DFT results

- Sc3AsTe (space group P21/m), (100) facet, 19.2 Å film: LDA mean density of states in a window of roughly ±0.2 eV centred on EF 1.053 states/eV per atom
- Zr2PdNi2, (100)-oriented film, about 10 Å thick (on the ordered crystal's own axes): HSE mean density of states in a window of roughly ±0.2 eV centred on EF 0.482 states/eV per atom
- Ti4CuBi2 (space group I4/mcm), (101) facet, 6.5 Å film: HSE mean density of states in a window of roughly ±0.2 eV centred on EF 0.588 states/eV per atom
- Ta2VFe (space group P4/mmm), (110) facet, 4.3 Å film: GGA-PBEsol mean density of states in a window of roughly ±0.2 eV centred on EF 1.468 states/eV per atom, maximum site-projected spin moment 0.000 μB
- ScPt2In (space group P4/mmm): GGA-PBEsol mean density of states in a window of roughly ±0.2 eV centred on EF 0.432 states/eV per atom, mean Fermi speed 5.667 10⁵ m/s, Voigt–Reuss–Hill shear modulus 49.75 GPa, isotropic Young's modulus in the Voigt–Reuss–Hill (VRH) scheme 135.2 GPa, elastic constant C11 194.3 GPa, elastic constant C12 158.6 GPa
- YPdAuIn (space group F-43m), (110) facet, 4.8 Å film: HSE (remark: doubtful) mean density of states in a window of roughly ±0.2 eV centred on EF 0.476 states/eV per atom
- Ti2Pd2Sn (space group R-3m), (0001) surface, 14.2 Å film: r²SCAN+D3(BJ)-ATM mean density of states in a window of roughly ±0.2 eV centred on EF 0.546 states/eV per atom, spin polarization around the Fermi energy 48.88 %, maximum site-projected spin moment 0.898 μB
- Ca3AuSn3Ge2 (space group P-62m): HISS mean density of states in a window of roughly ±0.2 eV centred on EF 0.311 states/eV per atom
- Sc4SnBiN2 (space group P-6m2), (11-20) facet, 8.3 Å film: r²SCAN mean density of states in a window of roughly ±0.2 eV centred on EF 0.630 states/eV per atom
- Rh8Cu (space group I4/mmm), (110) surface, 11.3 Å film: HSE mean density of states in a window of roughly ±0.2 eV centred on EF 0.953 states/eV per atom
- tetrataenite (FeNi), (110) facet, 10.5 Å film: vdW-DF mean density of states in a window of roughly ±0.2 eV centred on EF 0.885 states/eV per atom, maximum site-projected spin moment 2.917 μB
- ScSnO2 (space group R-3m), (11-20) facet, 9.6 Å film: r²SCAN mean density of states in a window of roughly ±0.2 eV centred on EF 0.099 states/eV per atom
- In2CoNiSb2 (space group R3m), (11-20) facet, 4.3 Å film: r²SCAN mean density of states in a window of roughly ±0.2 eV centred on EF 0.625 states/eV per atom
- Sc3Sb2Te, (010)-oriented film, about 12 Å thick ({110} on the underlying cubic axes), with As for the outermost Sb: rVV10 mean density of states in a window of roughly ±0.2 eV centred on EF 0.763 states/eV per atom
- BaSrZn2Sn2 (space group P-3m1), (11-20) facet, 9.2 Å film: optPBE-vdW mean density of states in a window of roughly ±0.2 eV centred on EF 0.214 states/eV per atom
- SrCo2Ga5 (space group Immm), (100) facet, 7.9 Å film: GGA-PBEsol mean density of states in a window of roughly ±0.2 eV centred on EF 0.696 states/eV per atom
- Sc4SiPS2, (100)-oriented film, about 10 Å thick, with Lu for the outermost Sc: SOGGA (remark: doubtful) mean density of states in a window of roughly ±0.2 eV centred on EF 0.255 states/eV per atom
- LaPt4Zn2Al (space group R-3m): HSE mean density of states in a window of roughly ±0.2 eV centred on EF 0.367 states/eV per atom
- Nb2WMo3 (space group Cmmm), (010) surface, 20.2 Å film: HISS (remark: doubtful) mean density of states in a window of roughly ±0.2 eV centred on EF 0.465 states/eV per atom
- Hf8Sn (space group I4/mmm), (101) facet, 7.8 Å film: SCAN+rVV10 mean density of states in a window of roughly ±0.2 eV centred on EF 1.243 states/eV per atom
- Fe3Pt2Ni (space group P4/mmm): r²SCAN mean density of states in a window of roughly ±0.2 eV centred on EF 0.684 states/eV per atom, spin polarization around the Fermi energy -59.36 %, maximum site-projected spin moment 3.246 μB
- Sc2Fe2CSn2 (space group C2/m), (010) facet, 6.7 Å film: r²SCAN+rVV10 mean density of states in a window of roughly ±0.2 eV centred on EF 0.544 states/eV per atom, spin polarization around the Fermi energy -20.01 %, maximum site-projected spin moment 2.521 μB
- La4In2O (space group I4/mmm), (100) facet, 4.9 Å film: r²SCAN+D3(BJ) mean density of states in a window of roughly ±0.2 eV centred on EF 0.843 states/eV per atom
- Ba2AuSe (space group Pmmn), (010) facet, 13.1 Å film: LDA mean density of states in a window of roughly ±0.2 eV centred on EF 0.629 states/eV per atom
- Au2AgAl (space group P4/mmm): LDA (VWN) mean density of states in a window of roughly ±0.2 eV centred on EF 0.267 states/eV per atom
- Zr6PdSe2 (space group P-62m), (10-10) surface, 6.4 Å film: r²SCAN mean density of states in a window of roughly ±0.2 eV centred on EF 1.397 states/eV per atom
- Mg6Ir2Ag (space group P-3m1): HSE12s mean density of states in a window of roughly ±0.2 eV centred on EF 0.378 states/eV per atom
- ordered Hf0.5Zr0.5N (space group P63/mmc), (11-20) facet, 7.9 Å film: HSE mean density of states in a window of roughly ±0.2 eV centred on EF 0.247 states/eV per atom
- Ti2SnN (space group P63/mmc): r²SCAN+SOC mean density of states in a window of roughly ±0.2 eV centred on EF 0.718 states/eV per atom
- TiNbRu2 (space group P4/mmm), (110) facet, 4.3 Å film: r²SCAN (remark: doubtful) mean density of states in a window of roughly ±0.2 eV centred on EF 0.763 states/eV per atom
- Ti2TaMo2 (space group R-3m), (0001) facet, 9.2 Å film: GGA-PBEsol mean density of states in a window of roughly ±0.2 eV centred on EF 1.279 states/eV per atom
- MnPd10 (space group C2/m), (001) facet, 11.8 Å film: HSE mean density of states in a window of roughly ±0.2 eV centred on EF 0.468 states/eV per atom, spin polarization around the Fermi energy -59.00 %, maximum site-projected spin moment 4.395 μB